When InCrS2 (P2/c) is calculated with r²SCAN, the net magnetic moment μ is 0.00 μ_B/atom.
When the (0001) surface of Au2LuCsSb2 (P63/mmc, #194) (another cut) is calculated with r²SCAN, the surface energy per unit area is 0.52 J/m2.
When the (010) surface of MnAl7Nb7WO32 (Pm) is calculated with r²SCAN, the surface energy per unit area is 1.06 J/m2.
We ran r²SCAN on the (211) surface of InAuPdHf (F-43m, #216) and found that its surface energy per unit area is 1.47 J/m2.
We ran HSE06 on Zn3BaO4 (P21/m, #11) and found that its calculated minimum direct band gap is 3.32 eV and its calculated band gap in the presence of spin-orbit coupling is 3.30 eV.
We ran r²SCAN on the (110) surface of ordered ZnSe0.875S0.125 (F-43m, #216) and found that its surface energy per unit area is 0.43 J/m2.
We ran LDA on ZrAuIn (F-43m) and found that its heat of formation is -0.57 eV per atom.
When NaGaTe2 (I-42d) is calculated with HSE06, the calculated VBM–CBM gap is 2.31 eV.
We ran r²SCAN on GeSi35C36 (P3m1, #156) and found that its incompressibility is 225 GPa.
We ran r2SCAN+rVV10 on Ta3Se (P4/ncc, #130) and found that its net magnetic moment μ is 0.00 μ_B/atom.
When the (100) surface of Li3Ga7N8 (Pmc21) is calculated with r²SCAN (remark: may be polar), the surface energy per unit area is 1.61 J/m2.
We ran r2SCAN+rVV10 on Ag7Te4 (P1, #1) and found that its calculated VBM–CBM gap is 0.00 eV.
When Al7O9 (C2/m, #12) is calculated with r²SCAN, the Wulff-shape surface energy Σγ_hkl A_hkl/ΣA_hkl is 0.32 J/m2, the surface area fraction of the dominant form on the equilibrium crystal shape is 85 % and the elongation of the equilibrium crystal habit is 1.1.
We ran r²SCAN on the (21-31) surface of Al3FeTi2 (R-3m, #166) and found that its work function Φ is 3.95 eV.
When wurtzite-derived MoZn3N4 is calculated with HSE06, the calculated minimum direct band gap is 3.56 eV and the calculated band gap in the presence of spin-orbit coupling is 3.28 eV.
We ran an optimally tuned hybrid (PBE-based, with a spin-orbit correction) on TlAsO2 (Pbcm) and found that its calculated E_g^dir − E_g (optimally tuned hybrid) is 0.00 eV.